Calculated properties

Calculations on Mg2GeS4 (space group P-3m1) (on the lattice of Mg2SiS4) with DFT-PBEsol yield an electron effective mass m* of 0.27 m₀.